monoclinic C14H15BrO3 [P21]
functional: HSE06
calculated least direct gap: 4.17 eV
calculated band gap with spin-orbit coupling: 4.17 eV

TiO2 [P3121]
functional: HSE06
calculated least direct gap: 5.24 eV
calculated band gap with spin-orbit coupling: 5.23 eV
experimental value: TiO2 (anatase, I41/amd): smallest direct gap = 3.5 eV; TiO2 (phase not stated): band gap = 3.21 eV (approximate)

monoclinic NiPbSi2O6 [C2/c]
functional: HSE06
calculated least direct gap: 4.94 eV
calculated band gap with spin-orbit coupling: 4.80 eV

monoclinic magnesium pyroborate [P21/c]
functional: HSE06
calculated least direct gap: 7.30 eV
calculated band gap with spin-orbit coupling: 7.25 eV